hybrid DFT (HSE06) run on monoclinic HfO2(001) on amorphous SiO2, O atom (bonded to 2 Si at 1.62 to 1.65 Å with an angle of 119°; 5.2 Å from the defect's centre; 1.2 Å into the amorphous SiO2 from the interface) at an O vacancy (charge -2; 2.5 Å into the monoclinic HfO2 from the interface) in a stack (remark: one small model of the interface) finished: intrinsic-atomic-orbital (IAO) charge of O (ground state) = -0.93 e
hybrid DFT (HSE06) run on a-Al2O3/a-In3GaZn2O8 stack, O atom (bonded to 2 Al at 1.77 to 1.79 Å and 1 In at 2.18 Å; 2.6 Å from the defect's centre; 2.2 Å into the amorphous Al2O3 from the interface) at an O vacancy (charge +2; 1.2 Å into the amorphous Al2O3 from the interface) in a stack (remark: one small model of the interface; includes a wider rearrangement of the stack) finished: intrinsic-atomic-orbital (IAO) charge of O (ground state) = -0.88 e
hybrid DFT (HSE06) run on a-HfO2/a-InGaZnO4 stack, added O atom (bonded to 1 Zn at 2.00 Å, 1 Hf at 2.07 Å and 1 In at 2.13 Å; 1.1 Å into the amorphous InGaZnO4 from the interface) at interstitial O (charge -2; 1.1 Å into the amorphous InGaZnO4 from the interface) in a stack (remark: one small model of the interface; includes a wider rearrangement of the stack; atoms move off their sites) finished: intrinsic-atomic-orbital (IAO) charge of O (ground state) = -0.97 e